Crystal, System, Method, Remark, Result
"bare CoSi2(111), ending in a Si-Co-Si trilayer", "ordered monolayer of the phosphonic acid C8H19O3P (R-PO(OH)2 → RPO3H* + ½ H2, R = octyl)", rev-vdW-DF2, "this kind of calculation missed its lab check; at one density or more, a packing that reacted further is lower, so the layer may not last; at one density or more, a proton has passed between the heads, so the equation gives their average form; at one density or more, includes a rearrangement of the surface", "energetically most favourable coverage on a per-molecule basis, of 3.28 and 4.1 4.10 molecules/nm²"
bare SnO₂(110) in the rutile structure, "ordered monolayer of the carboxylic acid C7HF5O2 (R-COOH → RCOO* + H*, R = pentafluorophenyl, H* on a surface anion)", optB88-vdW on rev-vdW-DF2 geometries, this kind of calculation missed its lab check; sensitive to the slab's thickness, "grafting density giving the lowest per-molecule energy (of 1.86, 2.33 and 3.11) 1.86 molecules/nm²"
"bare tetragonal SrTiO3(001), TiO2-ended", "ordered monolayer of the phosphonic acid C12H27O3P (R-PO(OH)2 → RPO3H* + H*, R = dodecyl, H* on a surface anion)", BEEF-vdW on rev-vdW-DF2 geometries, "this kind of calculation missed its lab check; at one density or more, a proton has passed between the heads, so the equation gives their average form", "grafting density giving the lowest per-molecule energy (of 2.2, 3.3 and 4.95) 3.30 molecules/nm²"
bare monoclinic ZrO₂(1̄11) substrate, "ordered monolayer of the carboxylic acid C12H24O3 (R-COOH → RCOO* + H*, R = 11-hydroxyundecyl, H* on a surface anion)", optB88-vdW on rev-vdW-DF2 geometries, this kind of calculation missed its lab check, "energetically most favourable coverage on a per-molecule basis, of 2.25 and 4.51 2.25 molecules/nm²"
adsorbate-free Rh(111) surface, "ordered monolayer of the phosphonic acid C18H39O3P (R-PO(OH)2 → RPO3* + H2, R = octadecyl)", rev-vdW-DF2, this kind of calculation missed its lab check, "grafting density giving the lowest per-molecule energy (of 3.22, 4.02 and 4.6) 4.02 molecules/nm²"
unmodified GaN (101̄0) surface, "ordered monolayer of the carboxylic acid C12H25NO2 (R-COOH → RCOO* + H*, R = 11-aminoundecyl, H* on a surface anion)", r2SCAN+rVV10 on rev-vdW-DF2 geometries, this kind of calculation missed its lab check, "grafting density giving the lowest per-molecule energy (of 2.43, 3.04 and 4.06) 3.04 molecules/nm²"
bare RuAl(110), "ordered monolayer of the phosphonic acid C11H26NO3P (R-PO(OH)2 → RPO3H* + ½ H2, R = 11-aminoundecyl)", r2SCAN+rVV10 on rev-vdW-DF2 geometries, this kind of calculation missed its lab check; r2SCAN+rVV10's magnetism here may be an artefact, "energetically most favourable coverage on a per-molecule basis, of 3.19 and 3.99 3.19 molecules/nm²"
bare TiO₂(110) in the rutile structure, "ordered monolayer of the amine C12H27N (R-NH2 → RNH2*, R = dodecyl)", BEEF-vdW on rev-vdW-DF2 geometries, "this kind of calculation missed its lab check; sensitive to the slab's thickness; at one density or more, not every molecule is bonded to the surface", "grafting density giving the lowest per-molecule energy (of 2.61, 3.49 and 5.23) 2.61 molecules/nm²"
adsorbate-free Al(111) surface, "ordered monolayer of the phosphonic acid C6H7O3P (R-PO(OH)2 → RPO3* + H2, R = phenyl)", rev-vdW-DF2, "this kind of calculation missed its lab check; at one density or more, the molecules pull a cation off the surface, and may etch it", "grafting density giving the lowest per-molecule energy (of 3.63, 4.15 and 4.84) 4.84 molecules/nm²"
bare Re(0001), "ordered monolayer of the phosphonic acid C12H27O3P (R-PO(OH)2 → RPO3H* + ½ H2, R = dodecyl)", r2SCAN+rVV10 on rev-vdW-DF2 geometries, this kind of calculation missed its lab check, "grafting density giving the lowest per-molecule energy (of 3.81, 4.36 and 5.08) 4.36 molecules/nm²"
unmodified MgO (100) surface, "ordered monolayer of the sulfonic acid C8H18O3S (R-SO3H → RSO3* + H*, R = octyl, H* on a surface anion)", rev-vdW-DF2, this kind of calculation missed its lab check, "grafting density giving the lowest per-molecule energy (of 3.25, 3.79 and 4.55) 3.25 molecules/nm²"
hydroxylated α-Al₂O₃(11̄02) with terminal and bridging OH densities of 4.1 and 4.1 nm⁻² respectively, "ordered monolayer of the aminosilane C8H21NSi (O-H* + R-SiMe2(NMe2) → O-SiMe2R* + HNMe2, R = butyl)", r2SCAN+rVV10 on rev-vdW-DF2 geometries, this kind of calculation missed its lab check, "energetically most favourable coverage on a per-molecule basis, of 2.05 and 2.74 2.05 molecules/nm²"
unmodified TiN (100) surface, "ordered monolayer of the amine C4H11N (R-NH2 → RNH2*, R = butyl)", BEEF-vdW on rev-vdW-DF2 geometries, this kind of calculation missed its lab check, "grafting density giving the lowest per-molecule energy (of 3.2, 3.74 and 4.48) 3.20 molecules/nm²"
"wurtzite ZnO, clean (101̄0) surface", "ordered monolayer of the carboxylic acid C5H10O2 (R-COOH → RCOO* + H*, R = butyl, H* on a surface anion)", BEEF-vdW on rev-vdW-DF2 geometries, this kind of calculation missed its lab check, "grafting density giving the lowest per-molecule energy (of 2.98, 3.98 and 4.47) 2.98 molecules/nm²"
adsorbate-free Ir(111) surface, "ordered monolayer of the thiol C6HF5S (R-SH → RS* + ½ H2, R = pentafluorophenyl)", rev-vdW-DF2, "this kind of calculation missed its lab check; at one density or more, a ring has leant over, and binds through its carbons", "grafting density giving the lowest per-molecule energy (of 2.62, 3.14 and 3.93) 2.62 molecules/nm²"